Simulation summary

We ran DFT-PBEsol on TiPt6Pd (P4/mmm) (at 15 GPa) (remark: without LO-TO splitting) and found that its highest zone-center phonon frequency is 231 cm-1. We ran DFT (r2SCAN) on CoS (F-43m) (remark: without LO-TO splitting) and found that its highest zone-center phonon frequency is 404 cm-1. When Zr5Mo (C2/m) (+2.4% biaxial strain in the (001) plane) is calculated with PET-OMat-S (machine-learned potential) (remark: without LO-TO splitting), the highest zone-center phonon frequency is 178 cm-1. We ran DFT-PBEsol on Mg6Si2N (Fm-3m) (remark: without LO-TO splitting) and found that its highest zone-center phonon frequency is 538 cm-1. When Ti3Co2Ir3 (P-62m) is calculated with hybrid DFT (HSE06) (remark: without LO-TO splitting), the highest zone-center phonon frequency is 292 cm-1. We ran CHGNet 0.3.0 (machine-learned potential) on Ba2MgInZn2Ga4 (C222) (-1% biaxial strain in the (001) plane) (remark: without LO-TO splitting) and found that its highest zone-center phonon frequency is 169 cm-1. When Au3Cu (Pm-3m) (-1.5% uniaxial strain along [111]) is calculated with hybrid DFT (HSE06) (remark: without LO-TO splitting), the highest zone-center phonon frequency is 158 cm-1. We ran hybrid DFT (HSE06) on D022 TaPd3 (+3.6% uniaxial strain along [100], other dimensions held) (remark: without LO-TO splitting) and found that its highest zone-center phonon frequency is 201 cm-1.